Computed values

1. near-interface V_Si in a SiO2/Si0.75Ge0.25(110) stack (Si0.75Ge0.25 strained to Si), 8.7 Å into the Si0.75Ge0.25 from interface 1, at a site bonded to 4 Si: HSE06 (remark: one site in one model; shallow levels aren't counted; a nearby site is lower; a lower state of another sort isn't counted) thermodynamically stable charge state for EF at the Si0.75Ge0.25 valence band maximum 0.00 e, favored charge state under n-type-limit conditions, EF = EC of Si0.75Ge0.25 -2 e